Computed values

crystal	system	theory	remark	result
reaction Si2H6* → 2 SiH3* on Si-terminated NiSi2(111) precovered with 3.3 acac per nm²	1.54 nm² cell, acac: acetylacetonate	rev-vdW-DF2	not checked against measurements	ΔEr (each adsorbed species calculated separately) -0.74 eV
reaction Co(tmeda)Cl* + Al(CH3)2Cl2* → Co(tmeda)(CH3)Cl* + Al(CH3)Cl2* on Al/Co-terminated CoAl(110)	tmeda: tetramethylethylenediamine	optB88-vdW//rev-vdW-DF2	this method puts whole depositions too far uphill; a bond is so stretched that an adsorbate may be little more than its pieces; a pose with a barely broken bond is lower	ΔEr (each adsorbed species calculated separately) 0.80 eV
a-Si3N4 with 4.3 NH2/nm² and 4.3 NH/nm²	reaction [C5H9O2]* + MoO2Cl2 → Cl* + [C5H9O2]MoO2Cl at a full inhibitor layer of pivalic acid (bound by tBuCOOH + NH2* → C5H9O2* + NH3; 3.4 per nm²), 1.16 nm² cell	optB88-vdW//r²SCAN+rVV10	not checked against measurements; its edge-sharing tetrahedra may be unusually reactive; one patch of a glass that a learned potential made; the by-product is still bonded; the slab has a lower form	energy of reaction for forming the intermediate from isolated reactants (by-product not yet released) 0.98 eV
m-HfO2(001) surface hydroxylated with 7.6 bridge-bonded OH per nm²	reaction O-H* + O-Hf(NEtMe)3* → (O)2Hf(NEtMe)2* + HNEtMe (later ligand exchange; following O-H* + Hf(NEtMe)4 → O-Hf(NEtMe)3* + HNEtMe; the grafted Hf is bonded to two O and one OH of the surface), 1.06 nm² cell	RPBE//r²SCAN+rVV10	not checked against measurements	ΔE_rxn (separated products) -0.96 eV; energy of reaction to the separated products, best of the sites examined -1.00 eV; ΔEr to the adsorbed product state, prior to desorption -0.88 eV; desorption energy of the volatile product -0.08 eV
CH2NH2(ads) → CH2(ads) + NH2(ads) on HfSi(210) (Si termination, cell axes b < c < a)	-	rev-vdW-DF2	not checked against measurements	ΔEr (each adsorbed species calculated separately) -0.77 eV
reaction TaF5* + AlI3* → AlFI3* + TaF4* on the Al-terminated Al3Ta(110) surface	-	RPBE//rev-vdW-DF2	this method puts whole depositions too far uphill; an adsorbate has partly split	ΔEr (each adsorbed species calculated separately) 0.25 eV
the reaction SiClI3* → SiI3* + Cl* on Si-terminated CoSi2(111)	-	optB88-vdW//rev-vdW-DF2	not checked against measurements	ΔEr (each adsorbed species calculated separately) -0.82 eV
otherwise H-covered Si(001)-2×1	reaction GeH3* → GeH* + H2(g) (elimination from an adsorbed fragment; the group's H leaves with one of its own H atoms) at the two atoms of one dimer (Ge-GeH3 and Ge-H), 2.36 nm² cell	r²SCAN+rVV10	not checked against measurements	ΔE_rxn (separated products) 1.41 eV; ΔEr to the adsorbed product state, prior to desorption 1.39 eV; desorption energy of the volatile product 0.02 eV